DFT results

As on N's site next to Mn on Ga's site in wurtzite GaN (P63mc) (charge -1, spin 5/2, about C3v symmetry, nucleus: Ga with 3 N at 1.94 to 1.95 Å and 1 As at 2.25 Å, 3.84 Å from the atom with the most spin, mean of 3 alike) was studied in HSE06 hybrid DFT, where its e²qQ/h for ⁶⁹Ga equals -4.76 MHz, its quadrupolar asymmetry parameter ηQ equals 0.29, its local spin population from Voronoi analysis equals 0.015 electrons, its PAW-sphere s spin population of the atom equals 0.003 electrons, its p-orbital spin population in the atom's PAW sphere equals 0.005 electrons and its d-projected spin magnetization within the atom's PAW sphere equals 0.002 electrons.